ordered Ta0.625Nb0.375C (R-3m, no. 166) by PET-OMat-S (machine-learned potential) -> formation energy -0.60 eV/atom
Y2Pt2In3 (C2/m) by PBEsol -> formation energy -0.82 eV/atom